Crystal & Space group & Method & net magnetic moment μ [μ_B/atom] \\
\hline
Eu2OSe & R-3m & r²SCAN+rVV10 & 3.50 \\